transition-state theory on rev-vdW-DF2//r2SCAN+rVV10 (no better than guessing on published processes) predicts that the initial uptake of (benzene)(1,3-cyclohexadiene)ruthenium with no inhibitor on clean Ru(0001) surface versus an a-HfO₂ surface with 6.7 OH groups per nm² (precursor supplied at 10 Pa) (remark: this method missed its lab check on sticking probabilities; first steps on ideal surfaces, not a film's selectivity; one patch of a glass that a learned potential made; the limits are for a further step that takes 1 s or no time; this approach missed its lab check on selectivity; uptake on HfO2 may be too low; uptake on Ru(0001) may be too high) has a lower limit of log10 of the uptake rate on Ru(0001) over that on HfO2 (150 °C) of 9.5, a lower limit of log10 of the uptake rate on Ru(0001) over that on HfO2 (250 °C) of 8.9, a lower limit of log10 of the uptake rate on Ru(0001) over that on HfO2 (350 °C) of 8.4, a upper limit of log10 of the uptake rate on Ru(0001) over that on HfO2 (150 °C) of 14.9, a upper limit of log10 of the uptake rate on Ru(0001) over that on HfO2 (250 °C) of 15.7 and a upper limit of log10 of the uptake rate on Ru(0001) over that on HfO2 (350 °C) of 16.2.